amorphous Al2O3 with 7.2 OH per nm², Mo(CO)6 adsorbed on a full inhibitor layer of 2,2,6,6-tetramethyl-3,5-heptanedione (enol) (bound by Hthd + OH* → C11H19O2* + H2O; 1.8 per nm²), less one molecule per cell,, 1.11 nm² cell by transition-state theory on optB88-vdW//r2SCAN+rVV10 (remark: not checked against measurements; one patch of a glass that a learned potential made; the slab has a lower form; with estimated vibrations) => Arrhenius activation energy of molecular desorption (250 °C) 0.78 eV, log10 of the rate constant of molecular desorption in s⁻¹ (150 °C) 7.1, log10 of the rate constant of molecular desorption in s⁻¹ (250 °C) 8.9, log10 of the rate constant of molecular desorption in s⁻¹ (350 °C) 10.1
Ru (0001), bare, MoO2Cl2 adsorbed on a full inhibitor layer of bis(dimethylamino)dimethylsilane (bound by SiMe2(NMe2)2 → SiC6H17N2* + ½ H2; 1.9 per nm²), less one molecule per cell,, slab cell with a surface area of 1.57 nm² by transition-state theory on r2SCAN+rVV10 (remark: not checked against measurements; with estimated vibrations) => Arrhenius activation energy of molecular desorption (400 °C) 3.52 eV, log10 of the prefactor of molecular desorption in s⁻¹ (400 °C) 17.4, log10 of the rate constant of molecular desorption in s⁻¹ (250 °C) -16.6, log10 of the rate constant of molecular desorption in s⁻¹ (400 °C) -9.0, log10 of the rate constant of molecular desorption in s⁻¹ (550 °C) -4.2
W (110), bare, Mo(CO)6 adsorbed on a full inhibitor layer of N,N-dimethylaniline (bound by PhNMe2 → C8H10N* + ½ H2; 2.0 per nm²), less one molecule per cell,, slab cell with a surface area of 1.48 nm² by transition-state theory on r2SCAN+rVV10 (remark: not checked against measurements; the adsorbed molecule has taken so much charge that it has all but reacted; with estimated vibrations) => Arrhenius activation energy of molecular desorption (250 °C) 5.31 eV, log10 of the prefactor of molecular desorption in s⁻¹ (250 °C) 19.5, log10 of the rate constant of molecular desorption in s⁻¹ (150 °C) -43.7, log10 of the rate constant of molecular desorption in s⁻¹ (250 °C) -31.6, log10 of the rate constant of molecular desorption in s⁻¹ (350 °C) -23.4
methylated amorphous SiO₂ as a model for SiOCH, with 2.8 Si–CH₃ nm⁻² and 1.4 OH nm⁻², (1-ethyl-1,4-cyclohexadiene)(ethylbenzene)ruthenium adsorbed on a full inhibitor layer of (dimethylamino)trimethylsilane (bound by SiMe3(NMe2) + H* → SiC3H9* + C2H7N; 0.7 per nm²), slab cell with a surface area of 1.45 nm² by transition-state theory on ωB97M-V//r2SCAN+rVV10 (remark: not checked against measurements; crowded by its periodic images; one patch of a glass that a learned potential made; the slab may have a lower form; with estimated vibrations) => Arrhenius activation energy of molecular desorption (250 °C) 0.79 eV, log10 of the rate constant of molecular desorption in s⁻¹ (150 °C) 9.6, log10 of the rate constant of molecular desorption in s⁻¹ (250 °C) 11.5, log10 of the rate constant of molecular desorption in s⁻¹ (350 °C) 12.7